First-principles data

compound  space group  case  method  remark  result
tetragonal dimolybdenum boride  I4/mcm  DFT-r2SCAN optimised crystal structure  DFT-PBEsol  the lattice has imaginary phonons at 295 K in one or more functionals  areal ballistic conductance for transport normal to the (001) plane 1.10 ×10¹⁵ S/m²; areal ballistic conductance for transport normal to the (100) plane 0.914 ×10¹⁵ S/m²; areal ballistic conductance for transport normal to the (110) plane 0.969 ×10¹⁵ S/m²; areal ballistic conductance for transport normal to the (101) plane 1.05 ×10¹⁵ S/m²; areal ballistic conductance for transport normal to the (111) plane 1.05 ×10¹⁵ S/m²
Zr6PtSb2  P-62m  r2SCAN structure  LAK  -  areal ballistic conductance for transport normal to the (0001) plane 0.725 ×10¹⁵ S/m²; areal ballistic conductance for transport normal to the (10$\bar{1}$0) plane 0.187 ×10¹⁵ S/m²; areal ballistic conductance for transport normal to the (11$\bar{2}$0) plane 0.188 ×10¹⁵ S/m²; areal ballistic conductance for transport normal to the (10$\bar{1}$1) plane 0.642 ×10¹⁵ S/m²
AuGa2  Fm-3m  -  LAK  not checked against measurements  areal ballistic conductance for transport normal to the (001) plane 0.685 ×10¹⁵ S/m²; areal ballistic conductance for transport normal to the (110) plane 0.678 ×10¹⁵ S/m²; areal ballistic conductance for transport normal to the (111) plane 0.706 ×10¹⁵ S/m²; ballistic conductance per area, mean over all planes 0.690 ×10¹⁵ S/m²
RhTe  P63/mmc  -  DFT-HSE06  not checked against measurements  areal ballistic conductance for transport normal to the (0001) plane 0.893 ×10¹⁵ S/m²; areal ballistic conductance for transport normal to the (10$\bar{1}$0) plane 0.560 ×10¹⁵ S/m²; areal ballistic conductance for transport normal to the (11$\bar{2}$0) plane 0.577 ×10¹⁵ S/m²; areal ballistic conductance for transport normal to the (10$\bar{1}$1) plane 0.646 ×10¹⁵ S/m²; ballistic conductance per area, mean over all planes 0.666 ×10¹⁵ S/m²
LiGa  Fd$\bar{3}$m  DFT-r2SCAN optimised crystal structure  r2SCAN + spin-orbit coupling  -  areal ballistic conductance for transport normal to the (001) plane 0.0941 ×10¹⁵ S/m²; areal ballistic conductance for transport normal to the (110) plane 0.0939 ×10¹⁵ S/m²; areal ballistic conductance for transport normal to the (111) plane 0.0923 ×10¹⁵ S/m²
Hf$_{2}$Be$_{17}$  R$\bar{3}$m  DFT-r2SCAN optimised crystal structure  DFT-HSE06  -  areal ballistic conductance for transport normal to the (0001) plane 0.399 ×10¹⁵ S/m²; areal ballistic conductance for transport normal to the (10$\bar{1}$0) plane 0.410 ×10¹⁵ S/m²; areal ballistic conductance for transport normal to the (11$\bar{2}$0) plane 0.401 ×10¹⁵ S/m²; areal ballistic conductance for transport normal to the (10$\bar{1}$1) plane 0.410 ×10¹⁵ S/m²
Rb$_{5}$Cd$_{2}$Tl$_{11}$  Amm2  r2SCAN-relaxed structure, a < c < b  LAK  -  areal ballistic conductance for transport normal to the (111) plane 0.196 ×10¹⁵ S/m²
SrAg$_{2}$Ge$_{2}$  I4/mmm  DFT-r2SCAN optimised crystal structure  DFT-PBEsol  -  areal ballistic conductance for transport normal to the (001) plane 0.580 ×10¹⁵ S/m²; areal ballistic conductance for transport normal to the (100) plane 0.427 ×10¹⁵ S/m²; areal ballistic conductance for transport normal to the (110) plane 0.432 ×10¹⁵ S/m²; areal ballistic conductance for transport normal to the (101) plane 0.455 ×10¹⁵ S/m²; areal ballistic conductance for transport normal to the (111) plane 0.442 ×10¹⁵ S/m²
barium metal-I  -  DFT-r2SCAN optimised crystal structure  r2SCAN + spin-orbit coupling  the structure isn't fully relaxed  areal ballistic conductance for transport normal to the (001) plane 0.285 ×10¹⁵ S/m²; areal ballistic conductance for transport normal to the (110) plane 0.289 ×10¹⁵ S/m²; areal ballistic conductance for transport normal to the (111) plane 0.290 ×10¹⁵ S/m²
Na$_{2}$HgPb  Cmcm  r²SCAN geometry, cell setting with c < b < a  DFT-PBEsol  -  areal ballistic conductance for transport normal to the (001) plane 0.228 ×10¹⁵ S/m²; areal ballistic conductance for transport normal to the (100) plane 0.0779 ×10¹⁵ S/m²; areal ballistic conductance for transport normal to the (010) plane 0.222 ×10¹⁵ S/m²; areal ballistic conductance for transport normal to the (110) plane 0.186 ×10¹⁵ S/m²; areal ballistic conductance for transport normal to the (101) plane 0.201 ×10¹⁵ S/m²; areal ballistic conductance for transport normal to the (011) plane 0.212 ×10¹⁵ S/m²
CaRu$_{2}$As$_{2}$  I4/mmm  DFT-r2SCAN optimised crystal structure  DFT-PBEsol  -  areal ballistic conductance for transport normal to the (001) plane 0.451 ×10¹⁵ S/m²; areal ballistic conductance for transport normal to the (100) plane 0.325 ×10¹⁵ S/m²; areal ballistic conductance for transport normal to the (110) plane 0.314 ×10¹⁵ S/m²; areal ballistic conductance for transport normal to the (101) plane 0.341 ×10¹⁵ S/m²; areal ballistic conductance for transport normal to the (111) plane 0.325 ×10¹⁵ S/m²
Y$_{6}$Pt$_{13}$Al$_{4}$  Im$\bar{3}$m  DFT-r2SCAN optimised crystal structure  DFT-PBEsol  -  areal ballistic conductance for transport normal to the (001) plane 0.254 ×10¹⁵ S/m²; areal ballistic conductance for transport normal to the (110) plane 0.251 ×10¹⁵ S/m²; areal ballistic conductance for transport normal to the (111) plane 0.253 ×10¹⁵ S/m²
ZrNbP  Pnma  r2SCAN-relaxed structure, b < a < c  DFT-r2SCAN  -  areal ballistic conductance for transport normal to the (111) plane 0.369 ×10¹⁵ S/m²
Nb5Pd4P4  I4/m  r2SCAN structure  DFT-HSE06  -  areal ballistic conductance for transport normal to the (001) plane 0.332 ×10¹⁵ S/m²; areal ballistic conductance for transport normal to the (100) plane 0.302 ×10¹⁵ S/m²; areal ballistic conductance for transport normal to the (110) plane 0.303 ×10¹⁵ S/m²; areal ballistic conductance for transport normal to the (101) plane 0.328 ×10¹⁵ S/m²; areal ballistic conductance for transport normal to the (111) plane 0.323 ×10¹⁵ S/m²
AlB2-type CaGa$_{2}$  P6/mmm  DFT-r2SCAN optimised crystal structure  r2SCAN + spin-orbit coupling  the lattice has imaginary phonons at 295 K in one or more functionals  areal ballistic conductance for transport normal to the (0001) plane 0.459 ×10¹⁵ S/m²; areal ballistic conductance for transport normal to the (10$\bar{1}$0) plane 0.453 ×10¹⁵ S/m²; areal ballistic conductance for transport normal to the (11$\bar{2}$0) plane 0.456 ×10¹⁵ S/m²; areal ballistic conductance for transport normal to the (10$\bar{1}$1) plane 0.458 ×10¹⁵ S/m²
Mg5In2  Ibam  r2SCAN structure, axes c < a < b  LAK  -  areal ballistic conductance for transport normal to the (111) plane 0.492 ×10¹⁵ S/m²
Lu$_{5}$Pb$_{3}$  P6$_{3}$/mcm  DFT-r2SCAN optimised crystal structure  DFT-r2SCAN  -  areal ballistic conductance for transport normal to the (0001) plane 0.214 ×10¹⁵ S/m²; areal ballistic conductance for transport normal to the (10$\bar{1}$0) plane 0.155 ×10¹⁵ S/m²; areal ballistic conductance for transport normal to the (11$\bar{2}$0) plane 0.158 ×10¹⁵ S/m²; areal ballistic conductance for transport normal to the (10$\bar{1}$1) plane 0.197 ×10¹⁵ S/m²
Mo2RuB2  Pnnm  r2SCAN structure, axes c < a < b  r2SCAN + spin-orbit coupling  -  areal ballistic conductance for transport normal to the (111) plane 0.687 ×10¹⁵ S/m²
MoCo$_{2}$B$_{4}$  Immm  r²SCAN geometry, a < b < c setting  DFT-PBEsol  -  areal ballistic conductance for transport normal to the (001) plane 0.398 ×10¹⁵ S/m²; areal ballistic conductance for transport normal to the (100) plane 0.522 ×10¹⁵ S/m²; areal ballistic conductance for transport normal to the (010) plane 0.592 ×10¹⁵ S/m²; areal ballistic conductance for transport normal to the (110) plane 0.574 ×10¹⁵ S/m²; areal ballistic conductance for transport normal to the (101) plane 0.519 ×10¹⁵ S/m²; areal ballistic conductance for transport normal to the (011) plane 0.582 ×10¹⁵ S/m²
MgGa$_{2}$  Pbam  geometry optimized at the r²SCAN level, axis convention c < a < b  DFT-r2SCAN  -  areal ballistic conductance for transport normal to the (001) plane 0.521 ×10¹⁵ S/m²; areal ballistic conductance for transport normal to the (100) plane 0.391 ×10¹⁵ S/m²; areal ballistic conductance for transport normal to the (010) plane 0.271 ×10¹⁵ S/m²; areal ballistic conductance for transport normal to the (110) plane 0.382 ×10¹⁵ S/m²; areal ballistic conductance for transport normal to the (101) plane 0.502 ×10¹⁵ S/m²; areal ballistic conductance for transport normal to the (011) plane 0.516 ×10¹⁵ S/m²
LiC$_{6}$  P6/mmm  -  DFT-PBEsol  not checked against measurements  areal ballistic conductance for transport normal to the (0001) plane 0.327 ×10¹⁵ S/m²; areal ballistic conductance for transport normal to the (10$\bar{1}$0) plane 0.707 ×10¹⁵ S/m²; areal ballistic conductance for transport normal to the (11$\bar{2}$0) plane 0.702 ×10¹⁵ S/m²; areal ballistic conductance for transport normal to the (10$\bar{1}$1) plane 0.541 ×10¹⁵ S/m²; ballistic conductance per area, mean over all planes 0.594 ×10¹⁵ S/m²
Sc$_{5}$Pd$_{4}$Si$_{6}$  Immm  r²SCAN geometry, a < b < c setting  LAK  -  areal ballistic conductance for transport normal to the (001) plane 0.137 ×10¹⁵ S/m²; areal ballistic conductance for transport normal to the (100) plane 0.276 ×10¹⁵ S/m²; areal ballistic conductance for transport normal to the (010) plane 0.186 ×10¹⁵ S/m²; areal ballistic conductance for transport normal to the (110) plane 0.262 ×10¹⁵ S/m²; areal ballistic conductance for transport normal to the (101) plane 0.268 ×10¹⁵ S/m²; areal ballistic conductance for transport normal to the (011) plane 0.175 ×10¹⁵ S/m²
BaCuSn$_{2}$  Cmcm  geometry optimized at the r²SCAN level, axis convention c < a < b  DFT-r2SCAN  -  areal ballistic conductance for transport normal to the (001) plane 0.460 ×10¹⁵ S/m²; areal ballistic conductance for transport normal to the (100) plane 0.434 ×10¹⁵ S/m²; areal ballistic conductance for transport normal to the (010) plane 0.212 ×10¹⁵ S/m²; areal ballistic conductance for transport normal to the (110) plane 0.433 ×10¹⁵ S/m²; areal ballistic conductance for transport normal to the (101) plane 0.418 ×10¹⁵ S/m²; areal ballistic conductance for transport normal to the (011) plane 0.454 ×10¹⁵ S/m²
Hf$_{5}$Ir$_{3}$  P6$_{3}$/mcm  DFT-r2SCAN optimised crystal structure  DFT-PBEsol  -  areal ballistic conductance for transport normal to the (0001) plane 0.507 ×10¹⁵ S/m²; areal ballistic conductance for transport normal to the (10$\bar{1}$0) plane 0.295 ×10¹⁵ S/m²; areal ballistic conductance for transport normal to the (11$\bar{2}$0) plane 0.293 ×10¹⁵ S/m²; areal ballistic conductance for transport normal to the (10$\bar{1}$1) plane 0.461 ×10¹⁵ S/m²
IrPdB  Fdd2  geometry optimized at the r²SCAN level, axis convention c < a < b  r2SCAN + spin-orbit coupling  -  areal ballistic conductance for transport normal to the (111) plane 0.426 ×10¹⁵ S/m²
SrAg2Si2  I4/mmm  -  TASK  not checked against measurements  areal ballistic conductance for transport normal to the (001) plane 0.544 ×10¹⁵ S/m²; areal ballistic conductance for transport normal to the (100) plane 0.452 ×10¹⁵ S/m²; areal ballistic conductance for transport normal to the (110) plane 0.450 ×10¹⁵ S/m²; areal ballistic conductance for transport normal to the (101) plane 0.468 ×10¹⁵ S/m²; areal ballistic conductance for transport normal to the (111) plane 0.455 ×10¹⁵ S/m²; ballistic conductance per area, mean over all planes 0.487 ×10¹⁵ S/m²
Zr2Be17  R-3m  r2SCAN structure  r2SCAN + spin-orbit coupling  -  areal ballistic conductance for transport normal to the (0001) plane 0.415 ×10¹⁵ S/m²; areal ballistic conductance for transport normal to the (10$\bar{1}$0) plane 0.407 ×10¹⁵ S/m²; areal ballistic conductance for transport normal to the (11$\bar{2}$0) plane 0.397 ×10¹⁵ S/m²; areal ballistic conductance for transport normal to the (10$\bar{1}$1) plane 0.408 ×10¹⁵ S/m²
L21 ScPd$_{2}$In  -  DFT-r2SCAN optimised crystal structure  DFT-r2SCAN  the lattice has imaginary phonons at 295 K in one or more functionals  areal ballistic conductance for transport normal to the (001) plane 0.693 ×10¹⁵ S/m²; areal ballistic conductance for transport normal to the (110) plane 0.754 ×10¹⁵ S/m²; areal ballistic conductance for transport normal to the (111) plane 0.802 ×10¹⁵ S/m²
Sc$_{3}$Ni$_{4}$Si$_{4}$  Immm  r²SCAN geometry, a < b < c setting  DFT-r2SCAN  -  areal ballistic conductance for transport normal to the (001) plane 0.340 ×10¹⁵ S/m²; areal ballistic conductance for transport normal to the (100) plane 0.410 ×10¹⁵ S/m²; areal ballistic conductance for transport normal to the (010) plane 0.266 ×10¹⁵ S/m²; areal ballistic conductance for transport normal to the (110) plane 0.381 ×10¹⁵ S/m²; areal ballistic conductance for transport normal to the (101) plane 0.403 ×10¹⁵ S/m²; areal ballistic conductance for transport normal to the (011) plane 0.290 ×10¹⁵ S/m²
La3Ni2B2N3  I4/mmm  r2SCAN structure  DFT-HSE06  -  areal ballistic conductance for transport normal to the (001) plane 0.279 ×10¹⁵ S/m²; areal ballistic conductance for transport normal to the (100) plane 0.592 ×10¹⁵ S/m²; areal ballistic conductance for transport normal to the (110) plane 0.569 ×10¹⁵ S/m²; areal ballistic conductance for transport normal to the (101) plane 0.583 ×10¹⁵ S/m²; areal ballistic conductance for transport normal to the (111) plane 0.565 ×10¹⁵ S/m²
platinum cobalt oxide  R$\bar{3}$m  DFT-r2SCAN optimised crystal structure  DFT-PBEsol  -  areal ballistic conductance for transport normal to the (0001) plane 0.0129 ×10¹⁵ S/m²; areal ballistic conductance for transport normal to the (10$\bar{1}$0) plane 0.443 ×10¹⁵ S/m²; areal ballistic conductance for transport normal to the (11$\bar{2}$0) plane 0.476 ×10¹⁵ S/m²; areal ballistic conductance for transport normal to the (10$\bar{1}$1) plane 0.439 ×10¹⁵ S/m²
α-elemental gallium  -  r2SCAN-relaxed structure, a < c < b  r2SCAN + spin-orbit coupling  -  areal ballistic conductance for transport normal to the (111) plane 0.440 ×10¹⁵ S/m²